## SnSi3Ge4 in P-43m
PET-OMat-S (machine-learned potential) results
empirically estimated Vickers hardness: 6.595 GPa
isotropic aggregate V_P: 5.301 km s⁻¹
transverse acoustic velocity v_T in polycrystalline form: 3.181 km s⁻¹
Debye temperature from elastic constants: 364.6 K

## Ni6BSi2 in P-62m, +0.5% biaxial strain in the (0001) plane
PBEsol results
calculated E_gap: 0.00 eV